ordered Ge$_{0.5}$Si$_{0.5}$O$_{2}$ (P$\bar{3}$m1, No. 164), under 4 GPa by PBE => relative volume change -2.960 %